When O8Pb2SrU in Cmmm is calculated with DFT (r2SCAN), the nearest-neighbour U–O distance is 2.00 Å, the nearest-neighbour Pb–O distance is 2.17 Å and the nearest-neighbour Sr–O distance is 2.39 Å.